Computed values

Compound  Symmetry  System  Method  Remark  Result
Al2ScIn3N6  P31m  -  PET-MAD-S 1.6 (machine-learned potential)  -  bulk modulus B 163 GPa
ZnPbTe2  -  isolated sheet  AM05  -  calculated minimum direct energy gap 1.502 eV
PdCs2F6  Fm-3m  +1% uniaxial strain parallel to [111]  r2SCAN  -  conduction-band effective mass 3.29 m_e
Fe3LaSi2  P6/mmm  AFM, alternating (0001) planes  PBE  -  total magnetic moment per atom 0.00 Bohr magnetons per atom
Ge2Sc2Te5  P-3m1  +3% uniaxial strain along [1-100]  rVV10  -  calculated minimum direct energy gap 0.678 eV
Ge2Si3  Imm2  +1% uniaxial strain parallel to [001]  HSE03  -  calculated energy band gap 0.87 eV
Mg3FeSi2O8  Pmc21  +2.25% uniaxial strain along [010], other dimensions held  PBEsol  doubtful: the gap is so narrow that the bands may be inverted  conduction-band effective mass 3.50 m_e
Hf2SrBaO6  P4/mmm  -0.8% (110) biaxial strain  PET-OMAD-S (machine-learned potential)  -  energy relative to the unstrained structure 1.855 meV per atom; mean in-plane normal stress in the tension-positive convention -2.680 GPa